Relaxed structures from a DFT study of a free-standing 0.38 nm thick (111) film of TaN (Fm-3m); 3 atomic layers, both faces Ta-terminated

They can include metastable forms, forms that only their symmetry keeps from distorting, and reference structures, such as a clean host or a free molecule. Many lattices were held, and may come from another functional.

A film (1 N and 2 Ta atoms), relaxed in PBEsol:
3
Lattice="3.111 0 0 1.5555 2.6942 0 0 0 17.5" pbc="T T F"
Ta 1.556 0.898 7.618
N 3.111 1.796 8.75
Ta 0 0 9.882

A film (1 N and 2 Ta atoms), relaxed in r2SCAN:
3
Lattice="3.111 0 0 1.5555 2.6942 0 0 0 17.5" pbc="T T F"
Ta 1.556 0.898 7.595
N 3.111 1.796 8.75
Ta 0 0 9.905
